DFT results

compound & symmetry & case & functional & remark & result \\
\hline
beta′-AgZn & Pm-3m & r2SCAN structure & r2SCAN + Boltzmann transport with a constant mean free path & this method missed its lab check; the mean Hall coefficient's sign depends on the scattering that is assumed & ordinary weak-field Hall coefficient at 295 K (negative if electron-like) 0.490 ×10⁻¹⁰ m³/C \\
MoSi2-type Ti2Zn & I4/mmm & r2SCAN structure & HSE06 + Boltzmann transport with a constant mean free path & the same calculation in r2SCAN missed its lab check & ordinary weak-field Hall coefficient at 295 K (negative if electron-like) (field along a) -0.646 ×10⁻¹⁰ m³/C; ordinary weak-field Hall coefficient at 295 K (negative if electron-like) (field along c) -0.483 ×10⁻¹⁰ m³/C; ordinary weak-field Hall coefficient at 295 K (negative if electron-like) (averaged over directions) -0.591 ×10⁻¹⁰ m³/C \\
hexagonal LaAuCd & P-62m & r2SCAN structure & r2SCAN + Boltzmann transport with a constant mean free path & this method missed its lab check; a component's sign depends on the scattering that is assumed; the bands' parts of the mean Hall coefficient nearly cancel, so unequal scattering could change even its sign & ordinary weak-field Hall coefficient at 295 K (negative if electron-like) (field along a) -0.101 ×10⁻¹⁰ m³/C; ordinary weak-field Hall coefficient at 295 K (negative if electron-like) (field along c) 2.26 ×10⁻¹⁰ m³/C; ordinary weak-field Hall coefficient at 295 K (negative if electron-like) (averaged over directions) 0.685 ×10⁻¹⁰ m³/C \\
Hf2Ag & I4/mmm & r2SCAN structure & r2SCAN + Boltzmann transport with a constant mean free path & this method missed its lab check & ordinary weak-field Hall coefficient at 295 K (negative if electron-like) (field along a) 5.53 ×10⁻¹⁰ m³/C; ordinary weak-field Hall coefficient at 295 K (negative if electron-like) (field along c) 2.85 ×10⁻¹⁰ m³/C; ordinary weak-field Hall coefficient at 295 K (negative if electron-like) (averaged over directions) 4.64 ×10⁻¹⁰ m³/C \\
half-Heusler MgCuBi & - & r2SCAN structure & r2SCAN + SOC + Boltzmann transport with a constant relaxation time & the same calculation in r2SCAN missed its lab check on Hall coefficients for a constant mean free path & ordinary weak-field Hall coefficient at 295 K (negative if electron-like) -9.56 ×10⁻¹⁰ m³/C \\
orthorhombic ReCoB & Pnma & r2SCAN structure, axes b < a < c & r2SCAN + Boltzmann transport with a constant mean free path & this method missed its lab check; a component's sign depends on the scattering that is assumed; so anisotropic that a polycrystal's value can lie far from the mean & ordinary weak-field Hall coefficient at 295 K (negative if electron-like) (field along a) -1.26 ×10⁻¹⁰ m³/C; ordinary weak-field Hall coefficient at 295 K (negative if electron-like) (field along b) -5.24 ×10⁻¹⁰ m³/C; ordinary weak-field Hall coefficient at 295 K (negative if electron-like) (field along c) 0.567 ×10⁻¹⁰ m³/C; ordinary weak-field Hall coefficient at 295 K (negative if electron-like) (averaged over directions) -1.98 ×10⁻¹⁰ m³/C \\
hexagonal LaPt2B & P6_222 & r2SCAN structure & LAK + Boltzmann transport with a constant mean free path & the same calculation in r2SCAN missed its lab check; a component's sign depends on the scattering that is assumed & ordinary weak-field Hall coefficient at 295 K (negative if electron-like) (field along a) 1.09 ×10⁻¹⁰ m³/C; ordinary weak-field Hall coefficient at 295 K (negative if electron-like) (field along c) -19.8 ×10⁻¹⁰ m³/C; ordinary weak-field Hall coefficient at 295 K (negative if electron-like) (averaged over directions) -5.87 ×10⁻¹⁰ m³/C \\
orthorhombic LaZn2 & Imma & r2SCAN structure, axes a < c < b & LAK + Boltzmann transport with a constant mean free path & the same calculation in r2SCAN missed its lab check & ordinary weak-field Hall coefficient at 295 K (negative if electron-like) (field along a) 0.080 ×10⁻¹⁰ m³/C; ordinary weak-field Hall coefficient at 295 K (negative if electron-like) (field along b) -1.71 ×10⁻¹⁰ m³/C; ordinary weak-field Hall coefficient at 295 K (negative if electron-like) (field along c) 4.23 ×10⁻¹⁰ m³/C; ordinary weak-field Hall coefficient at 295 K (negative if electron-like) (averaged over directions) 0.865 ×10⁻¹⁰ m³/C \\